Simulation summary

Ga3PAs2 [P63mc], (10-10) surface, 3.4 Å film | PBE+D3 (remark: doubtful: it includes the strain energy of another functional's geometry) | surface energy 0.64 J/m²
C1 Ge3 Si2 [Cm, no. 8], Ga dopant on a Ge site (GaGe) (next to 1 C), 1 in 18 | PBEsol | DOS within ~0.4 eV of EF 0.109 states/eV per atom
rhombohedral lanthanum aluminium oxide [R-3c, no. 167] | PBE | density ρ 6.373 g/cm3 | average nearest-neighbour interatomic distance 2.036 Å | a 5.411 Å | c 13.19 Å | mean separation ⟨d⟩ between aluminum and its 6 closest neighbors 1.922 Å; vs measured: density = 6.51 g/cm³ (rhombohedral perovskite), a = 3.793 Å (perovskite, pseudocubic lattice parameter)
Nb1 Si4 Ti1(110) surface [F222, no. 22], 6.3 Å film | LDA (remark: doubtful: it includes the strain energy of another functional's geometry) | surface energy 2.69 J/m²
ordered In0.5Ga0.5Se [R3m, no. 160] | PBE0@PBE (remark: doubtful: the step to a band edge, which was taken from another method's bands, may not hold here) | calculated minimum direct band gap 1.232 eV
Ge1 Ni1 Pd1 Si1 [Pm, no. 6] | r2SCAN | DOS within ~0.4 eV of EF 0.272 states/eV per atom
Na1 Sb1 Sn1 [P63mc, no. 186], neutral Cu in an interstitial position (Cu_i), 24-atom cell | r2SCAN | maximum atomic displacement in the host lattice 0.294 Å
Sc3InN4 [C2/m], neutral Sc vacancy (site 2 of 4), 32-atom cell, from the pure elements | r2SCAN+D3(BJ)-ATM (remark: doubtful: it includes the strain energy of another functional's geometry) | defect formation enthalpy ΔHf 10.13 eV
GeSSe [P3m1], sheet, 3 layers | PBE+D3 (remark: doubtful) | work function 5.92 eV
Bi1 Cs1 [P21/c, no. 14] | PBE | a 15.80 Å | cell length b 7.865 Å | c 14.77 Å
Bi1 Fe2 O6 Sc1 [R3, no. 146], Al dopant on a Fe site (AlFe) (3-fold site), 1 in 8 | PBEsol (remark: doubtful: it includes the strain energy of another functional's geometry) | ΔE_sub -3.90 eV
sodium nitrite [Imm2, no. 44] | PBEsol | average ε∞ 2.281 | mean long-wavelength refractive index 1.510; vs measured: refractive index = 1.4626 (single crystal, at 6000 nm, greatest principal value)
Cd1 Li2 P2 Zn1 [R3m, no. 160] | WC | atomic volume 17.1 Å³/atom
D023 zirconium trialuminide, Zn dopant on an Al site (ZnAl) (site 2 of 3), 8.33% Zn | rSCAN | DOS within ~0.4 eV of EF 0.256 states/eV per atom
ordered Hf0.5Ti0.5S2 [P2/m, no. 10] | GLLB-SC | calculated bandgap 0.68 eV
Ge2 N8 Si3 Sn1 [C2, no. 5], neutral Ge vacancy (VGe), 28-atom cell | r2SCAN+D3(BJ) | calculated maximum bandgap in the neighbourhood of the Fermi energy 1.193 eV | calculated energy separation between the highest filled and lowest empty states 0.605 eV